compound  symmetry  method  result
RbLiPuCl5  C2/c  r²SCAN+U  magnetic moment 0.6 Bohr magnetons per atom
NiRu2Zr3  P4/mmm  r²SCAN  mean Bader charge on zirconium atoms 1.49 e; mean Bader charge on nickel atoms -1.30 e; mean Bader charge on ruthenium atoms -1.58 e
Cr7MgO48S12  P1  HSE06  largest unsigned sphere-projected magnetic moment among chromium sites 2.46 Bohr magnetons
Ag4La5Mg4  I4/m  r²SCAN  unscreened Drude plasma energy 2.39 eV; minimum unscreened ħω_p over polarizations 2.24 eV; energy of the lowest plasmon mode 10.88 eV; plasmonic figure of merit −ε′/ε″ at 633 nm 0.54; solar-weighted absorptance of an optically thick sample 36 %; visible light transmittance of a 10 nm film 30 %
BaCu2O8V2  I-42d  HSE06  calculated band gap 3.6 eV
Ag2Br7Fr3  I4/mmm  HSE06  calculated band gap 0.0 eV
H8O8PtSr2  P21/c  r²SCAN  energy separation between the two highest valence bands 0.00 eV
Lu2Rh3Cd  P-3m1  r²SCAN  ε2 at 0.5 eV excluding the intraband (Drude) term 11; ε2 at 0.75 eV excluding the intraband (Drude) term 36; ε2 at 1 eV excluding the intraband (Drude) term 51; ε2 at 1.25 eV excluding the intraband (Drude) term 37; ε2 at 1.5 eV excluding the intraband (Drude) term 28; ε2 at 2 eV excluding the intraband (Drude) term 15
BiInO3  R3c  r²SCAN  elastic constant C11 171 GPa; elastic constant C12 108 GPa; elastic constant C13 41.2 GPa; elastic constant C33 115 GPa; elastic constant C44 32.6 GPa; elastic constant C14 17.0 GPa
IrYZn  Cmcm  r²SCAN  elastic constant C44 47.8 GPa; elastic constant C55 64.9 GPa; elastic constant C66 52.2 GPa
CaCu2Hf  P4/mmm  r²SCAN  unscreened Drude plasma energy 4.24 eV; minimum unscreened ħω_p over polarizations 2.41 eV; energy of the lowest plasmon mode 12.53 eV; plasmonic figure of merit −ε′/ε″ at 633 nm 0.04; solar-weighted absorptance of an optically thick sample 44 %; visible light transmittance of a 10 nm film 37 %
As2SbY3  Immm  r²SCAN+rVV10  elastic constant C11 140 GPa; elastic constant C12 23.9 GPa; elastic constant C13 65.1 GPa; elastic constant C22 179 GPa; elastic constant C23 22.6 GPa; elastic constant C33 144 GPa
Cl6Cs2CuHg  I4/mmm  r²SCAN+rVV10 shifted to the HSE06 gap  calculated onset energy in excess of the band gap Eg 0.03 eV; direct optical absorption onset E_onset at 10 μm⁻¹ 2.40 eV; absorption coefficient at 589 nm from direct transitions 0.00 per μm; ideal PCE at 0.5 μm absorber thickness (direct transitions only) 13.1 %
O2Si  P213  r²SCAN  per-atom electron population of the occupied Si(3p) states 0.9; mean energy of the filled silicon 3p states measured from the valence band edge -4.53 eV; per-atom electron population of the occupied O(2p) states 5.2; mean energy of the filled oxygen 2p states measured from the valence band edge -2.64 eV
Rb2NaPaS4  P2/m  r²SCAN+rVV10  DOS effective mass md* of the conduction band 15 m₀; conduction-band effective DOS at 300 K 1.4e+21 cm⁻³; energy offset of the second conduction band from the first 0.02 eV; effective mass of a hole (m*h) 2.1 m₀; effective hole mass for density of states calculations 3.0 m₀; effective density of states in the valence band at 300 K 1.3e+20 cm⁻³
Co5Ta  Cmmm  r²SCAN  calculated band gap 0.0 eV